crystal, space group, functional, average Bader volume per Ta atom [Å3], average Bader volume per Fe atom [Å3], average Bader volume per Rh atom [Å3]
TaFe2Rh, P4/mmm, r²SCAN, 13.2, 12.0, 17.1